Calculated properties

Eu-Pt-Al-Zn compound EuPtAlZn2 (Imm2, orthorhombic) by MACE-MPA-0 (machine-learned potential) -> G_VRH 22.29 GPa, Young's modulus (Voigt–Reuss–Hill average) 60.02 GPa
cadmium sulfide CdS (P6_3mc, hexagonal) by Stillinger-Weber (force field) -> G_VRH 41.69 GPa, Young's modulus (Voigt–Reuss–Hill average) 101.9 GPa, elastic stiffness c11 118.8 GPa, elastic stiffness c12 34.49 GPa, elastic stiffness c13 30.01 GPa, elastic stiffness c33 123.2 GPa [lab value: CdS (hexagonal, P63mc): shear modulus 15 GPa (polycrystal, 293 K), Young's modulus 42 GPa (293 K, polycrystal average from single-crystal data)]
NiSrBaAsO6 (P4/nmm, tetragonal) by PET-OMat-S (machine-learned potential) -> G_VRH 65.54 GPa, Young's modulus (Voigt–Reuss–Hill average) 166.0 GPa, highest Gamma-point phonon wavenumber of the calculated cell 666.8 1/cm, total energy with respect to the F-43m-ordered phase -9.044 meV per atom
tin zinc zirconium oxide SnZn3Zr4O12 (Im-3, cubic) by MACE-MPA-0 (machine-learned potential) -> G_VRH 64.47 GPa, Young's modulus (Voigt–Reuss–Hill average) 172.0 GPa, elastic stiffness c11 295.1 GPa, elastic stiffness c12 111.2 GPa, elastic stiffness c44 50.66 GPa, Poisson's ratio (Hill) 0.334
TiSiC2 (P3m1) by PET-OMAD-S+D3(BJ) (machine-learned potential) -> G_VRH 73.48 GPa, Young's modulus (Voigt–Reuss–Hill average) 194.9 GPa, elastic stiffness c11 325.4 GPa, elastic stiffness c12 114.8 GPa, elastic stiffness c13 113.7 GPa, elastic stiffness c33 349.9 GPa
GaTlSSe (P4/mmm, tetragonal) by PET-OMat-S (machine-learned potential) -> G_VRH 13.07 GPa, Young's modulus (Voigt–Reuss–Hill average) 36.10 GPa, elastic stiffness c11 108.8 GPa, elastic stiffness c12 50.48 GPa, elastic stiffness c13 33.34 GPa, elastic stiffness c33 50.06 GPa
Pb4SSe3 (Pmm2), started as Pmm2 by LDA -> G_VRH 31.32 GPa, Young's modulus (Voigt–Reuss–Hill average) 79.13 GPa, Poisson's ratio (Hill) 0.264, longitudinal sound velocity vl (polycrystalline) 3.364 km s⁻¹, polycrystalline transverse sound velocity 1.906 km s⁻¹, Debye temperature ΘD from the average sound velocity 211.8 K
WTiSi2 (Pmc21) by MACE-MPA-0 (machine-learned potential) (remark: doubtful: it relaxed to a cell whose proportions differ from the given one's by over 8%) -> G_VRH 74.14 GPa, Young's modulus (Voigt–Reuss–Hill average) 195.3 GPa, Poisson's ratio (Hill) 0.317, longitudinal sound velocity vl (polycrystalline) 5.723 km s⁻¹, polycrystalline transverse sound velocity 2.961 km s⁻¹, Debye temperature ΘD from the average sound velocity 408.2 K
Al4P3As (I-42m) by PET-OMAD-S (machine-learned potential) -> G_VRH 40.83 GPa, Young's modulus (Voigt–Reuss–Hill average) 104.4 GPa, elastic stiffness c11 114.8 GPa, elastic stiffness c12 60.28 GPa, elastic stiffness c13 60.48 GPa, elastic stiffness c33 114.8 GPa
lanthanum ruthenium cadmium boride LaRu2Cd2B (P4/mmm, tetragonal) by PET-MAD-S 1.6 (machine-learned potential) -> G_VRH 55.18 GPa, Young's modulus (Voigt–Reuss–Hill average) 144.8 GPa, elastic stiffness c11 240.7 GPa, elastic stiffness c12 71.46 GPa, elastic stiffness c13 88.80 GPa, elastic stiffness c33 179.1 GPa
HfZrTaN3 (P-3m1) by MACE-MPA-0 (machine-learned potential) -> G_VRH 102.2 GPa, Young's modulus (Voigt–Reuss–Hill average) 274.9 GPa, elastic stiffness c11 431.8 GPa, elastic stiffness c12 225.7 GPa, elastic stiffness c13 239.6 GPa, elastic stiffness c33 378.1 GPa
ordered SnS1.25Se0.75 (P3m1, trigonal) by PET-OMat-S+D3(BJ) (machine-learned potential) -> G_VRH 19.28 GPa, Young's modulus (Voigt–Reuss–Hill average) 48.46 GPa, elastic stiffness c11 111.1 GPa, elastic stiffness c12 31.21 GPa, elastic stiffness c13 14.09 GPa, elastic stiffness c33 28.30 GPa
hafnium chromium carbide HfCrC2 (R-3m, rhombohedral) by MACE-MPA-0 (machine-learned potential) -> G_VRH 160.4 GPa, Young's modulus (Voigt–Reuss–Hill average) 401.1 GPa, elastic stiffness c11 425.3 GPa, elastic stiffness c12 142.8 GPa, elastic stiffness c13 192.9 GPa, elastic stiffness c33 529.8 GPa
ordered Hg0.2Cd0.8Te (I-4, tetragonal) by Stillinger-Weber (force field) -> G_VRH 18.73 GPa, Young's modulus (Voigt–Reuss–Hill average) 49.01 GPa, elastic stiffness c11 64.65 GPa, elastic stiffness c12 30.14 GPa, elastic stiffness c13 32.90 GPa, elastic stiffness c33 61.87 GPa
Mn8CN (Fm-3m, cubic) by MACE-MPA-0 (machine-learned potential) -> G_VRH 100.6 GPa, Young's modulus (Voigt–Reuss–Hill average) 245.2 GPa, elastic stiffness c11 326.2 GPa, elastic stiffness c12 54.68 GPa, elastic stiffness c44 82.21 GPa, Poisson's ratio (Hill) 0.218
zirconium molybdenum nitride ZrMo2N3 (C2/m, monoclinic) by MACE-MPA-0 (machine-learned potential) -> G_VRH 70.93 GPa, Young's modulus (Voigt–Reuss–Hill average) 195.6 GPa, Poisson's ratio (Hill) 0.379, longitudinal sound velocity vl (polycrystalline) 6.738 km s⁻¹, polycrystalline transverse sound velocity 2.973 km s⁻¹, Debye temperature ΘD from the average sound velocity 446.4 K